Simulation summary

formula & method & result \\
\hline
CH3CH2CH2 adsorbed on Si-terminated CoSi2(111) & rev-vdW-DF2 & nearest surface Si distance from adsorbate C 1.92 Å; C-C bond length of the adsorbed species 1.53 Å \\
CpH adsorbed on Si-terminated NiSi2(111) & rev-vdW-DF2 & nearest surface Si distance from adsorbate C 2.01 Å; r_max(C–C), adsorbate-internal bonds 1.55 Å \\
CH3C(O)CHC(CH2)O adsorbed on Ni/Si-terminated NiSi(010) (axes b < a < c) & rev-vdW-DF2 & nearest surface Si distance from adsorbate C 2.00 Å; nearest surface Si distance from adsorbate O 1.71 Å; nearest surface Ni distance from adsorbate C 2.18 Å; r_max(C–C), adsorbate-internal bonds 1.50 Å; longest C-O bond length in the adsorbate 1.40 Å \\
CHCHC adsorbed on Si-terminated C54-TiSi2(111) & rev-vdW-DF2 & nearest surface Si distance from adsorbate C 1.83 Å; nearest surface Ti distance from adsorbate C 2.30 Å; r_max(C–C), adsorbate-internal bonds 1.44 Å; C–H bond distance in the adsorbate 1.10 Å \\